{"compound": "BaZrO3", "space_group": "I4/mcm", "method": "TASK", "theoretical largest spacing between adjacent energy levels near the Fermi level [eV]": 4.443, "theoretical HOMO-LUMO gap [eV]": 4.443, "experiment": "BaZrO3 (cubic perovskite, Pm-3m): band gap = 5.3 eV"}
{"compound": "Y2Sc3InN6", "space_group": "Pmm2", "system": "neutral Y vacancy (site 1 of 2), 24-atom cell", "method": "vdW-DF", "theoretical largest spacing between adjacent energy levels near the Fermi level [eV]": 1.071, "theoretical HOMO-LUMO gap [eV]": 0.000}
{"compound": "Ge2AlTaO6", "system": "substitutional Bi impurity at the Ge site in a sheet, substituted fraction x = 1/6", "method": "HSE12", "theoretical largest spacing between adjacent energy levels near the Fermi level [eV]": 2.690, "theoretical HOMO-LUMO gap [eV]": 1.427, "net spin magnetisation per cell [μB]": 1, "largest single-site spin moment (m_max) [μB]": 0.329}
{"compound": "triclinic CaSbO4", "space_group": "P-1, No. 2", "system": "substitutional S impurity at the O site (site 2 of 4), substituted fraction x = 1/16", "method": "GW (G₀W₀@r2SCAN)", "theoretical largest spacing between adjacent energy levels near the Fermi level [eV]": 4.803, "theoretical HOMO-LUMO gap [eV]": 4.803}